crystal & functional & remark & result \\
\hline
Sr$_{2}$TiO$_{4}$(001) on Na$_{3}$AgO$_{2}$(001) & r²SCAN+rVV10 & - & work of separation W$_{sep}$ 0.972 J m-2; minimum interfacial distance 2.14 Å; interfacial dipole energy 1.56 eV \\
Fm-3m Cu(110) on Pnma LaYO3(001) & r²SCAN+rVV10 & this method failed a lab check: work of separation & work of separation W$_{sep}$ 1.67 J m-2 \\
P63mc AlN(11-20) on R-3m RbTmS2(10-14) & r²SCAN+rVV10 & - & work of separation W$_{sep}$ 0.862 J m-2; minimum interfacial distance 2.31 Å; interfacial dipole energy 1.08 eV \\
IrO$_{2}$(100) on cubic ZnS(110) & r²SCAN+rVV10 & this method failed a lab check: work of separation & work of separation W$_{sep}$ 1.12 J m-2 \\
Ag(111) on HfO2(001) (baddeleyite structure) & r²SCAN+rVV10 & this method failed a lab check: a work of adhesion's change between two substrates & work of separation W$_{sep}$ 0.800 J m-2; work of adhesion W$_{ad}$ (at most 2γ_metal) 0.805 J m-2; equilibrium wetting angle θ$_{eq}$ 111 deg \\
InP(110) on CdGeAs$_{2}$(110) & r²SCAN+rVV10 & - & work of separation W$_{sep}$ 1.50 J m-2; minimum interfacial distance 2.36 Å; interfacial dipole energy 0.000422 eV \\
BaO(100) on YScO$_{3}$(001) & r²SCAN+rVV10 & - & work of separation W$_{sep}$ 0.911 J m-2; minimum interfacial distance 2.12 Å; interfacial dipole energy -2.02 eV \\
CaSO$_{4}$(100) on Ca$_{2}$GeO$_{4}$(101) & r²SCAN+rVV10 & - & work of separation W$_{sep}$ 1.06 J m-2; minimum interfacial distance 2.24 Å; interfacial dipole energy 2.12 eV \\
Fm-3m Cu(100) on Fm-3m ThN(100) & r²SCAN+rVV10 & - & work of separation W$_{sep}$ 2.28 J m-2; minimum interfacial distance 3.20 Å; ΔΦ (Cu relative to ThN) 2.09 eV \\
RbIO$_{3}$(11$\bar{2}$0) on Bi$_{2}$S$_{3}$(100) & r²SCAN+rVV10 & - & work of separation W$_{sep}$ 0.282 J m-2; minimum interfacial distance 2.55 Å; interfacial dipole energy -0.280 eV \\
RhSi(110) on KTaO$_{3}$(110) & r²SCAN+rVV10 & this method failed a lab check: work of separation & work of separation W$_{sep}$ 1.41 J m-2 \\
Rh(111) on Al2O3(0001) (corundum structure) & r²SCAN+rVV10 & this method failed a lab check: a work of adhesion's change between two substrates & work of separation W$_{sep}$ 1.35 J m-2; work of adhesion W$_{ad}$ (at most 2γ_metal) 1.35 J m-2; equilibrium wetting angle θ$_{eq}$ 120 deg \\
Sc(0001) on KMgF3(110) (cubic perovskite structure) & r²SCAN+rVV10 & this method failed a lab check: a work of adhesion's change between two substrates & work of separation W$_{sep}$ 1.04 J m-2; work of adhesion W$_{ad}$ (at most 2γ_metal) 1.04 J m-2; equilibrium wetting angle θ$_{eq}$ 108 deg \\
Fm-3m Au(100) on Fm-3m TiN(100) & r²SCAN+rVV10 & - & work of separation W$_{sep}$ 1.59 J m-2; minimum interfacial distance 2.79 Å; ΔΦ (Au relative to TiN) 2.29 eV \\
Te(10$\bar{1}$0) on MnO$_{2}$(100) & r²SCAN+rVV10 & - & work of separation W$_{sep}$ 0.560 J m-2; minimum interfacial distance 2.86 Å; interfacial dipole energy -2.38 eV \\
Fm-3m AgBr(100) on P4mm PbTiO3(100) & r²SCAN+rVV10 & - & work of separation W$_{sep}$ 0.911 J m-2; minimum interfacial distance 2.72 Å; interfacial dipole energy 0.591 eV \\
TaN(10$\bar{1}$1) [P$\bar{6}$2m] on AlGaN$_{2}$(100) [wurtzite (11-20)] & r²SCAN+rVV10 & this method failed a lab check: work of separation & work of separation W$_{sep}$ 2.39 J m-2 \\
P4/mbm KAlF4(001) on I-42m Zr3GeO8(001) & r²SCAN+rVV10 & - & work of separation W$_{sep}$ 0.283 J m-2; minimum interfacial distance 2.82 Å; interfacial dipole energy -0.844 eV \\
MgSiN$_{2}$(010) on Ca$_{3}$BN$_{3}$(110) & r²SCAN+rVV10 & - & work of separation W$_{sep}$ 1.55 J m-2; minimum interfacial distance 1.81 Å; interfacial dipole energy 2.16 eV \\
TaO$_{2}$(110) on BAs(111)A, coincidence cell 3 & r²SCAN+rVV10 & this method failed a lab check: work of separation & work of separation W$_{sep}$ 1.70 J m-2 \\
MgCl$_{2}$(0001) on PrOI(001) & r²SCAN+rVV10 & - & work of separation W$_{sep}$ 0.163 J m-2; minimum interfacial distance 3.74 Å; interfacial dipole energy -0.0301 eV \\
In(110) on RbI(100), coincidence cell 2 & r²SCAN+rVV10 & this method failed a lab check: work of separation & work of separation W$_{sep}$ 0.308 J m-2 \\
Im-3m Fe(110) on P31c Si3N4(10-10) & r²SCAN+rVV10 & this method failed a lab check: work of separation & work of separation W$_{sep}$ 2.98 J m-2 \\
SrO(100) on Ca$_{3}$BN$_{3}$(110) & r²SCAN+rVV10 & - & work of separation W$_{sep}$ 0.941 J m-2; minimum interfacial distance 2.52 Å; interfacial dipole energy -0.953 eV \\